Crystal; System; Theory; Remark; Result
otherwise H-covered diamond(001)-2×1; "reaction PH2* → PH* + H* (decomposition of an adsorbed fragment; the group's H moves to a surface C atom that is bonded to its site) at the two atoms of one dimer (C-PH2 and bare C), 1.01 nm² cell"; r2SCAN+rVV10; this method missed its lab check on barriers; "energy barrier 0.68 eV; activation energy of the reverse reaction 1.70 eV"
otherwise uncovered (10-10) surface of InN; "reaction NH3(g) + H* → NH2* + H2(g) (exchange with a surface group; the molecule's H atom bonds to the surface group's H atom, and the rest of the molecule stays on the surface) at a surface In atom, 1.61 nm² cell"; RPBE//r2SCAN+rVV10; "not checked against measurements; a lower path may exist"; "activation energy from the adsorbed state 1.54 eV; apparent activation energy (TS relative to the separated reactants) 0.60 eV; reverse barrier height with respect to the products in their adsorbed state 0.61 eV"
otherwise H-covered Ge(001) with a (2×1) reconstruction; "reaction PHC(CH3)3* → PH2* + CH2C(CH3)2(g) (β-hydride elimination; the group's β H atom goes to the P atom that bore the alkyl) at the two atoms of one dimer (Ge-PHC(CH3)3 and Ge-H), 2.56 nm² cell"; rev-vdW-DF2//r2SCAN+rVV10; "not checked against measurements; a lower path may exist; its electronic state is in doubt"; "energy barrier 2.45 eV; reverse barrier height with respect to the products in their adsorbed state 1.49 eV"
adsorbate-free GaAs(110) at an in-plane lattice strain of −3.0%; "reaction PH3(g) → PH2* + H* (dissociative adsorption; PH2 goes to the Ga atom and H to the As atom) at two bonded surface atoms (bare Ga and bare As), 1.27 nm² cell"; r2SCAN+rVV10; this method missed its lab check on barriers; "activation energy from the adsorbed state 1.47 eV; apparent activation energy (TS relative to the separated reactants) 0.67 eV; activation energy of the reverse reaction 1.14 eV"
pristine InP(110); "etch step *In + *PH2 + HF(g) → *In-F + PH3(g) (HF turning PH2 into PH3; once the site has reacted with 2 HF), 1.47 nm² cell"; r2SCAN+rVV10; "not checked against measurements; a higher saddle may lie on the way; the saddle covers only a later part of the step"; "activation energy from the adsorbed state 0.46 eV; E(TS) − E(separated reactants) -0.21 eV"
clean GaP(110) surface; "etch step (*P)2(*PH)GaF → the surface without it + GaF(g) (GaF leaving; once the site has reacted with 1 HF), 1.25 nm² cell"; rev-vdW-DF2//r2SCAN+rVV10; "not checked against measurements; a spin crossing wasn't calculated; a structure isn't fully relaxed; it's only for a move to another site; its electronic state is in doubt; the saddle may be that of another motion"; "reaction barrier 2.70 eV; energy barrier of the back reaction from the adsorbed products 1.19 eV"
α-cristobalite SiO2(101) with 4.9 single silanols per nm²; "reaction B-O-H* + InMe3 → B-O-InMe2* + CH4 (next cycle's ligand exchange; following O-H* + BCl3 → O-BCl2* + HCl and then O-BCl2* + H2O → O-BCl(OH)* + HCl and then O-BCl(OH)* + H2O → O-B(OH)2* + HCl; the grafted B is bonded to one O of the surface), 1.63 nm² cell"; HSE06-D3(BJ)//r2SCAN+rVV10; r2SCAN+rVV10 missed its lab check on barriers; "activation energy from the adsorbed state 0.74 eV; ΔE‡ relative to separated reactants -0.14 eV; largest energy rise from any state to any later state along the reaction coordinate, including product desorption 0.74 eV"
NH₂/NH-terminated β-Si₃N₄(0001) (6.0 and 6.0 nm⁻², respectively); etch step (*N)2(*NH)SiF + HF(g) + HF(g) → (*N)(*NH)SiF2 + *NH + HF(g) (HF breaking the Si-N back bond (to *N), with a second HF as the proton's relay), 1.50 nm² cell; RPBE//r2SCAN+rVV10; "r2SCAN+rVV10 missed its lab check on barriers; a barrierless path may exist; a higher saddle may lie on the way; the saddle covers only part of the step"; "activation energy from the adsorbed state 1.86 eV; energy of the transition state relative to the isolated reactants 0.82 eV; energy barrier of the back reaction from the adsorbed products 0.02 eV"
Cl/Si(100)-(2×1) with Cl-Si-Si-Cl dimers; "etch step (*Si)2(*SiCl)SnCl → the surface without it + SnCl2(g) (SnCl2 leaving, with its neighbour's Cl; Sn in place of the reacting Si atom), 1.18 nm² cell"; RPBE//r2SCAN+rVV10; "r2SCAN+rVV10 missed its lab check on barriers; a structure isn't fully relaxed; for the first to leave a perfect terrace; the saddle may be that of another motion"; "activation energy E_a 3.34 eV; activation energy E_a of the reverse reaction from an intermediate 0.25 eV"
beta-PbF₂ (111); ligand transfer F* + HCl → Cl* + HF, which hands Cl to a top Pb atom (originally bonded to 7 F), 1.35 nm² cell; ωB97M-V//r2SCAN+rVV10; "r2SCAN+rVV10 missed its lab check on barriers; a higher saddle may lie on the way; may include a rearrangement of the surface; no saddle was found; other bonds change too"; activation barrier relative to the initial state 0.66 eV
W(110) bearing 3.5 terrace F per nm²; etch step *WF4 + *F → WF5(g) (the W is an adatom, and takes F from the terrace), 1.13 nm² cell; RPBE//r2SCAN+rVV10; "not checked against measurements; the reference surface isn't in its lowest form; the surface rearranged as it relaxed"; "barrier height above an intermediate 0.93 eV; energy barrier of the back reaction from the adsorbed products 0.21 eV"
otherwise H-covered AlN(0001); reaction OH* + H* → H2O(g) (recombinative desorption) at two neighbouring top atoms (Al-OH and Al-H), H on three top atoms in four, 1.00 nm² cell; RPBE//r2SCAN+rVV10; "r2SCAN+rVV10 missed its lab check on barriers; a higher saddle may lie on the way"; "energy barrier 2.10 eV; reverse barrier height with respect to the products in their adsorbed state 0.08 eV; overall barrier height, largest energy difference between any state and a later, higher one, counting desorption 3.25 eV"
β-Ga₂O₃(010) slab hydroxylated with 5.8 terminal and 5.8 bridging OH per nm²; reaction O-H* + ZnEt2 → O-ZnEt* + C2H6 (first ligand exchange), 1.37 nm² cell; RPBE//r2SCAN+rVV10; r2SCAN+rVV10 missed its lab check on barriers; "activation energy from the adsorbed state 0.39 eV; ΔE‡ relative to separated reactants 0.86 eV; back-reaction barrier from the surface-bound products 1.95 eV; largest energy rise from any state to any later state along the reaction coordinate, including product desorption 0.86 eV"
otherwise clean GaSb(110); "reaction In(CH3)2* → InCH3* + CH3* (decomposition of an adsorbed fragment; the group's CH3 moves to a surface Ga atom that is three or more bonds from its site, and its In atom bonds to a surface Ga atom that is bonded to its site) at two bonded surface atoms (Ga-CH3 and Sb-In(CH3)2), 1.58 nm² cell"; HSE06-D3(BJ)//r2SCAN+rVV10; "r2SCAN+rVV10 missed its lab check on barriers; its electronic state is in doubt; the surface rearranged as it relaxed"; "energy barrier 1.66 eV; activation energy of the reverse reaction 1.25 eV"
clean Ge(001)-(2×1); "reaction H2O(g) → OH* + H* (dissociative adsorption; OH goes to the Sn atom and H to the Ge atom) at neighbouring atoms of two dimers in one row (bare Ge and bare Sn), 2.56 nm² cell"; RPBE//r2SCAN+rVV10; r2SCAN+rVV10 missed its lab check on barriers; "activation energy from the adsorbed state 0.95 eV; apparent activation energy (TS relative to the separated reactants) 0.74 eV; activation energy of the reverse reaction 0.89 eV"
RuAl(110) with 4.0 F per nm² on the terrace; etch step *RuF3 + *F → RuF4(g) (the Ru is an adatom, and takes F from the terrace), 1.00 nm² cell; RPBE//r2SCAN+rVV10; "not checked against measurements; its electronic state is in doubt; r2SCAN+rVV10's magnetism here may be an artefact"; "reaction barrier 1.14 eV; reverse reaction barrier with an intermediate as the initial state 0.10 eV"
hydroxylated α-Al₂O₃(0001) with 15.3 bridging OH per nm²; reaction O-H* + GeH4 → O-GeH3* + H2 (first ligand exchange), 1.37 nm² cell; rev-vdW-DF2//r2SCAN+rVV10; r2SCAN+rVV10 missed its lab check on barriers; "activation energy from the adsorbed state 2.00 eV; ΔE‡ relative to separated reactants 1.75 eV; back-reaction barrier from the surface-bound products 1.77 eV; largest energy rise from any state to any later state along the reaction coordinate, including product desorption 2.00 eV"
hydroxylated bixbyite In₂O₃(111) surface with a bridging OH density of 3.4 nm⁻²; reaction O-H* + AlCl3 → O-AlCl2* + HCl (first ligand exchange), 1.78 nm² cell; RPBE//r2SCAN+rVV10; "r2SCAN+rVV10 missed its lab check on barriers; the saddle may be that of another motion"; "activation energy from the adsorbed state 1.15 eV; apparent activation energy (TS relative to the separated reactants) -0.60 eV; ΔE‡_rev (referenced to an intermediate) 0.35 eV; overall barrier height, largest energy difference between any state and a later, higher one, counting desorption 1.15 eV"
chlorine-passivated Si₀.₅Ge₀.₅(100)-2×1 surface with a single Cl bonded to every dimer atom; "etch step (*Si)SiCl3 → *SiCl + SiCl2(g) (SiCl2 leaving; once the site has reacted with 2 HCl), at the Si that starts bonded to Cl at 2.04, Cl at 2.04, Cl at 2.04 and Si at 2.38 Å, whose 2.04 Å bond breaks, whose 2.38 Å bond breaks, 1.22 nm² cell"; rev-vdW-DF2//r2SCAN+rVV10; "r2SCAN+rVV10 missed its lab check on barriers; includes the strain of a crowded layer; one random arrangement of the alloy"; activation energy E_a 1.39 eV
amorphous Ta2O5; reaction Ta-O + CH3OH → Ta-OCH3 + H-O of one molecule with one Ta-O bond, at the bond with the lowest transition state found; PBE0-D3(BJ) on r2SCAN+rVV10 geometries; "barely checked against measurements; a learned potential made the glass; probably about 0.2 eV too low, to judge by coupled cluster on molecules; the search is unsure in glasses with a metal; the attacked bond doesn't fully break"; activation energy relative to the molecule's lowest-energy state next to the bond 0.36 eV
bare monoclinic ZrO2(-111); "reaction TiCl3* → TiCl2* + Cl* (further dissociation; following TiCl4 → TiCl3* + Cl*; the grafted Ti is bonded to two O of the surface), 1.33 nm² cell"; ωB97M-V//r2SCAN+rVV10; not checked against measurements; "energy barrier 0.07 eV; activation energy of the reverse reaction 0.23 eV"
uncovered 4H-SiC(11-20); etch step CF3I(g) → CF2 (near the surface, with no covalent bond to it) + F (on 1 Si) + I (on 1 C and 1 Si) (CF3I breaking its C-I bond), 1.07 nm² cell; RPBE//r2SCAN+rVV10; not checked against measurements; "activation energy from the adsorbed state 0.54 eV; energy of the transition state relative to the isolated reactants 0.27 eV; activation energy of the reverse reaction 0.95 eV"
bare In0.5Ga0.5As(110); etch step NF3(g) → F (on 1 In) + NF2 (on 1 As) (NF3 breaking its N-F bond), 1.46 nm² cell; rev-vdW-DF2//r2SCAN+rVV10; "not checked against measurements; the alloy is an ordered stand-in"; "activation energy from the adsorbed state 0.04 eV; E(TS) − E(separated reactants) -0.11 eV; reverse barrier height 1.67 eV; overall reaction barrier, taken as the greatest climb from any state to one after it 0.04 eV"
hydroxylated monoclinic HfO₂(-111), with 2.3 terminal OH, 2.3 bridging OH and 2.3 H₂O per nm²; reaction O-H* + SiCl4 → O-SiCl3* + HCl (first ligand exchange), 1.31 nm² cell; rev-vdW-DF2//r2SCAN+rVV10; "r2SCAN+rVV10 missed its lab check on barriers; a higher saddle may lie on the way; other bonds change too; the saddle covers only part of the step"; "activation energy from the adsorbed state 0.64 eV; ΔE‡ relative to separated reactants -0.12 eV; largest energy rise from any state to any later state along the reaction coordinate, including product desorption 1.46 eV"